First-principles data

* AuGaV₂ (No. 123): r2SCAN + spin-orbit coupling orbital moments (spins along c, V) -0.020 μB, orbital moments (spins along a, V) -0.026 μB
* Bi₂BrEuO₄ (No. 123): r2SCAN meta-GGA net moment 0.00 μB per atom
* Pt₂Sc (No. 62): r2SCAN meta-GGA interband ε2 (0.5 eV) 49, interband ε2 (0.75 eV) 46, interband ε2 (1 eV) 30, interband ε2 (1.25 eV) 29, interband ε2 (1.5 eV) 31, interband ε2 (2 eV) 21
* Ca₄NPd₂ (No. 139): r2SCAN meta-GGA reflectance (450 nm) 41 %, reflectance (550 nm) 41 %, reflectance (633 nm) 56 %, reflectance (650 nm) 55 %